KO₈Tc₄ in C2/m, No. 12; r²SCAN; ΔH_f -1.67 eV atom⁻¹
In2SiTe5 in P-3m1; r2SCAN+rVV10; ΔH_f -0.13 eV atom⁻¹
Ga₆Mn₂P in P222₁, No. 17; r²SCAN; ΔH_f -0.17 eV atom⁻¹
Ca2C in P42/mnm; r²SCAN; ΔH_f 0.23 eV atom⁻¹
Mn₃MoNbP₅ in Pmn2₁, No. 31; r2SCAN+rVV10; ΔH_f -0.71 eV atom⁻¹
cubic monostrontium ruthenate in Pm3̄m, No. 221; r²SCAN; ΔH_f -2.02 eV atom⁻¹
BaFe2O4 in Cmc21; r²SCAN; ΔH_f -2.18 eV atom⁻¹
CNiV in Cmcm, No. 63; r²SCAN; ΔH_f -0.01 eV atom⁻¹
Sn2TaO6 in Cmmm; r2SCAN+rVV10; ΔH_f -2.26 eV atom⁻¹
As₃CrFe₃ in P2₁/m, No. 11; r2SCAN+rVV10; ΔH_f -0.13 eV atom⁻¹
O₂SrY in Pca2₁, No. 29; r2SCAN+rVV10; ΔH_f -3.13 eV atom⁻¹
S₆Se₂₀Sr₂₇ in Immm, No. 71; r2SCANh; ΔH_f -2.38 eV atom⁻¹
CO₆SnZn₂ in P1, No. 1; r2SCAN+rVV10; ΔH_f -1.66 eV atom⁻¹
HgLi₂Te₂ in I4̄2d, No. 122; r2SCAN+rVV10; ΔH_f -0.69 eV atom⁻¹
AlCMoY in C2/c, No. 15; r²SCAN; ΔH_f -0.46 eV atom⁻¹
manganese(IV) oxide in Pbcn, No. 60; r2SCAN+U; ΔH_f -1.78 eV atom⁻¹ [experimental value: MnO2 (Braunstein): formation enthalpy = -520 kJ/mol (298 K)]